{"compound": "polar orthorhombic (Pca21) ZrO2 with S on 3.12% of the anion sites", "system": "zero stress, Zr32O62S2 supercell, single domain, axis 1 ∥ long axis, axis 3 ∥ P (fluorite reference)", "method": "GGA-PBEsol", "remark": "not checked against measurements", "elastic constant C44 [GPa]": 70, "elastic constant C55 [GPa]": 85, "elastic constant C66 [GPa]": 118}
{"compound": "reaction Mo(CO)(PH3)(g) + e⁻ → Mo(PH3)⁻(g) + CO(g)", "method": "ωB97M-V//ωB97X-D3(BJ)", "remark": "not checked against measurements; a ground state's spin is unsure; the neutral has a lower form", "0 K thermochemical threshold energy [eV]": 0.78}
{"compound": "vacuum-separated HfO2 (110) slab containing 6 cation planes and constructed from the tetragonal structure (space group P42/nmc)", "system": "ε_∥ = -1.5% (biaxial), both faces clean, (hkl) in the 3.6 × 3.6 × 5.2 Å setting", "method": "LDA on r²SCAN+rVV10 geometries", "remark": "not checked against measurements", "parent-crystal energy at the film's strain, referenced to the bulk monoclinic P21/c phase at zero strain [meV per cation]": 108.8}
{"compound": "amorphous In-Zn oxide (In:Zn = 5:1)", "system": "Zn atom (bonded to 4 O; 2.63 Å from the defect) at interstitial H (charge +1; as a hydroxyl; nearest metals Zn at 2.6 Å, In at 2.7 Å, Zn at 2.8 Å, In at 2.9 Å and In at 3.2 Å)", "method": "r²SCAN", "remark": "not checked against measurements; a learned potential made the glass; without the cell's charged background, about 0.2 eV higher per unit of positive charge; with the core hole its sign may differ", "initial-state Zn 1s core-level shift (CLS) from the mean Zn binding energy in the defect-free film [eV]": 0.33, "change in the atom's initial-state Zn 1s binding energy on introducing the defect [eV]": 0.36}
{"compound": "clean Si(001)-2×1 with −3.0% in-plane biaxial strain", "system": "reaction Ge2H6(g) → GeH3* + GeH3* (dissociative adsorption; the two halves go to facing atoms of two dimer rows) at whichever two nearby dimer atoms give the lowest path (bare Si and bare Si), periodic surface cell, 2.22 nm²", "method": "rev-vdW-DF2//r²SCAN+rVV10", "remark": "not checked against measurements", "ΔE_ads before reaction (negative if bound) [eV]": -0.67, "E(product, best site found) − E(separated reactants) [eV]": -2.29}
{"compound": "sapphire (Al2O3)", "system": "Ge_Al, q = -3, Ge relaxed off-site, no electron–phonon scattering, defect density 1e20 cm⁻³, isotropic average", "method": "HSE06 (partly with r²SCAN force constants) + T-matrix and Boltzmann transport", "remark": "the same calculation in r2SCAN missed its lab check on dopants that give free carriers; the defect's scattering is probably a little low; may not be converged in the phonon mesh", "lattice thermal conductivity κ_L at room temperature including only the force-constant perturbation of the defect [W/m-K]": 23.0}
{"compound": "a free-standing (001) film of 6 cation layers cut from polar orthorhombic (Pca21) ZrO2", "system": "polar axis c, with 2 × (O replaced by NH) on each face per 27 Å² cell, faces named by its polarization as cut", "method": "one-shot HSE06 on r²SCAN+rVV10 orbitals and geometries", "remark": "not checked against measurements; the film left that phase as it relaxed, and what it became depends on the search; sensitive to the arrangement of H; the k-mesh can miss a band edge", "ionization potential of the positively poled surface [eV]": 6.12, "ionization potential (IP) of the negative polar face [eV]": 6.12, "EA (positive polar face) [eV]": 1.76, "EA of the negatively polarized surface [eV]": 1.76, "calculated E_g (counting any surface states) [eV]": 4.4}
{"compound": "cyclo[CCCCHCHCH]* → CCHCHCHCC* on Rh(211)", "method": "rev-vdW-DF2", "remark": "the barrier may be too low, as DFT didn't follow the whole path", "C–C distance at the transition state (breaking bond) [Å]": 1.87, "modulus of the imaginary harmonic frequency of the transition structure on a rigid slab [cm⁻¹]": 146, "net QTAIM charge on the adsorbate in the transition state [e]": -0.68, "zero-point vibrational energy correction to the forward reaction barrier [eV]": -0.08}
{"compound": "gaseous PO(OH)", "system": "name: hydroxooxophosphorus", "method": "ωB97X-D3(BJ)", "harmonic vibrational frequency of mode 1 of 6 (ascending order) [cm⁻¹]": 405, "harmonic vibrational frequency of mode 2 of 6 (ascending order) [cm⁻¹]": 572, "harmonic vibrational frequency of mode 3 of 6 (ascending order) [cm⁻¹]": 886, "harmonic vibrational frequency of mode 4 of 6 (ascending order) [cm⁻¹]": 955, "harmonic vibrational frequency of mode 5 of 6 (ascending order) [cm⁻¹]": 1315, "harmonic vibrational frequency of mode 6 of 6 (ascending order) [cm⁻¹]": 3783}
{"compound": "*RuCl2 → *RuCl + *Cl on RuAl(100) (Al-terminated)", "method": "RPBE//rev-vdW-DF2", "activation barrier relative to the adsorbed reactant [eV]": 0.27}
{"compound": "β-Si3N4", "space_group": "P6_3/m, hexagonal", "system": "Al_Si, growth conditions chosen to minimise the dopant's formation energy, chemical potentials of -2.23 eV (Al) and -1.6 eV (Si) referenced to the elements", "method": "r²SCAN with HSE06 band edges", "remark": "not checked against measurements", "defect formation energy at the valence band maximum (q = 0) [eV]": 2.04, "defect formation energy at the valence band maximum (q = -1) [eV]": 2.91, "formation energy with the Fermi level at midgap [eV]": 0.02}
{"compound": "rearranged form of bare β-Ga2O3(010), after replacing 0.7 O per nm² by 2 Cl each", "system": "reaction O(surface) + Cl2(g) → 2 Cl(surface) + 1/2 O2(g), 1.37 nm² cell", "method": "rev-vdW-DF2//r²SCAN+rVV10", "remark": "not checked against measurements; a rebuilt layer, which a real surface needn't reach", "mean differential reaction energy over the range from zero to this coverage [eV]": -1.87}
{"compound": "amorphous InGaZnO4 generated with a cooling rate of 270 K/ps", "system": "O atom (bonded to 2 In and 2 Zn; 3.07 Å from the defect) at interstitial H (charge -1; as a hydroxyl; nearest metals Zn at 2.2 Å, Zn at 2.3 Å, In at 2.5 Å, In at 2.6 Å and In at 2.7 Å)", "method": "LAK on r²SCAN geometries", "remark": "such values missed their lab check; a learned potential made the glass; metals trap two of the electrons, and in HSE06 such forms are almost never as stable as charge +1; includes a lasting rearrangement of the glass", "C_Q (e²qQ/h) of ¹⁷O [MHz]": -1.95}
{"compound": "TiN(111) slab with NH groups filling all the positions that would continue the N sublattice", "system": "reaction N-H* + Hf(NMe2)4 → N-Hf(NMe2)3* + HNMe2 (Hf(NMe2)4 = tetrakis(dimethylamido)hafnium), 10 Pa gas pressure, 0.93 nm² cell", "method": "transition-state theory on rev-vdW-DF2//r²SCAN+rVV10", "remark": "this method missed its lab check on sticking probabilities; crowded by its periodic images", "Arrhenius activation energy of the surface reaction starting from the adsorbed state at 250 °C [eV]": 0.72, "log10[k(250 °C)/s⁻¹] for the adsorbed precursor state reacting": 3.8, "log10 of the reaction probability at 250 °C": -10.1}
{"compound": "non-crystalline In-Ga oxide of metal composition In:Ga = 1:1", "system": "Ga atom (with a share of the trapped electrons; neighbours O at 1.86, 1.90, 2.01 and 2.18 Å; nearest metal In at 2.65 Å; 1.58 Å from the defect) at an O vacancy (charge 0; the missing O was bonded to 1 In and 3 Ga; nearest metals In at 1.5 Å, Ga at 1.6 Å, Ga at 2.7 Å, Ga at 2.7 Å and Ga at 3.1 Å)", "method": "HSE06 on r²SCAN geometries", "remark": "such values missed their lab check; a learned potential made the glass; includes a lasting rearrangement of the glass; the sign means little, as η is near 1", "⁷¹Ga C_Q [MHz]": -17.9, "asymmetry η_Q of the quadrupole coupling tensor": 0.98}
{"compound": "180° wall between polar domains on the (21-30) plane of wurtzite CdSe", "system": "kinked IDB*, kink spacing 2½ cells, migrating by kink motion, +3% biaxial strain perpendicular to the polar axis", "method": "r²SCAN+rVV10", "remark": "this method missed its lab check", "dilatation normal to the domain wall [pm]": 11}